DFT results

We ran DFT-r2SCAN on LaPd₃B₂ (space group P6/mmm) (remark: the magnetic order is undecided) and found that its magnetic moment per atom is 0.1 μ_B/atom. We ran DFT-r2SCAN on Sc₂Au₂Sn (space group P4/mbm) and found that its magnetic moment per atom is 0.0 μ_B/atom. We ran r²SCAN+rVV10 on Ba₃NbBi₅ (space group P6₃/mcm) and found that its magnetic moment per atom is 0.0 μ_B/atom. When LiSrGe₂ (space group Pnma) is calculated with r²SCAN+rVV10, the magnetic moment per atom is 0.0 μ_B/atom. We ran rev-vdW-DF2 on InGe₂Br₄F₃ (space group P-6m2) and found that its magnetic moment per atom is 0.0 μ_B/atom. When PbI₂ (lead(II) iodide) (space group P2₁/c) is calculated with r²SCAN+rVV10, the magnetic moment per atom is 0.0 μ_B/atom. We ran DFT-PBE on NaGa2Ge2 (space group P-3m1) and found that its magnetic moment per atom is 0.0 μ_B/atom. We ran DFT-r2SCAN on SrCa2Tl3 (space group P4/mmm) and found that its magnetic moment per atom is 0.0 μ_B/atom. We ran DFT-r2SCAN on ZnAu(CN)3 (space group Ima2) and found that its magnetic moment per atom is 0.0 μ_B/atom. When La₃InO₆ (space group Cmc2₁) is calculated with DFT-r2SCAN, the magnetic moment per atom is 0.0 μ_B/atom. When BaSrPt₂C₆ (space group P6mm) is calculated with DFT-r2SCAN, the magnetic moment per atom is 0.0 μ_B/atom. We ran vdW-DF3-opt2 on PtSnS (space group R3) and found that its magnetic moment per atom is 0.0 μ_B/atom. When Mg4Pt4Ga (space group I4/mmm) is calculated with DFT-PBE, the magnetic moment per atom is 0.0 μ_B/atom. When ZrSnO4 (space group Pmn21) is calculated with r²SCAN+rVV10, the magnetic moment per atom is 0.0 μ_B/atom. When PdZr₂Se₄ (space group Pm) is calculated with DFT-r2SCAN, the magnetic moment per atom is 0.0 μ_B/atom. We ran r²SCAN+rVV10 on Na₄P₂S₆ (sodium hexathiohypodiphosphate) (space group C2/m) and found that its magnetic moment per atom is 0.0 μ_B/atom. We ran DFT-r2SCAN on RaGaGe₃H (space group R3m) and found that its magnetic moment per atom is 0.0 μ_B/atom. When Na₃LiTi₂O₆ (space group C2/m) is calculated with DFT-HSE06, the magnetic moment per atom is 0.0 μ_B/atom. We ran DFT-HSE06 on BeAl₂SiN₄ (space group I-4) and found that its magnetic moment per atom is 0.0 μ_B/atom. We ran r²SCAN+rVV10 on TiP2S6 (space group R3) and found that its magnetic moment per atom is 0.0 μ_B/atom. We ran r²SCAN+D4 on PSeBr (space group P2₁/c) and found that its magnetic moment per atom is 0.0 μ_B/atom. When Na₆MgCH₄Cl₈ (space group F-43m) is calculated with DFT-r2SCAN, the magnetic moment per atom is 0.0 μ_B/atom. We ran DFT-r2SCAN on Ac₂OsTe (space group R-3m) and found that its magnetic moment per atom is 0.0 μ_B/atom. We ran DFT-r2SCAN on half-Heusler YPdSb (space group F-43m) and found that its magnetic moment per atom is 0.0 μ_B/atom.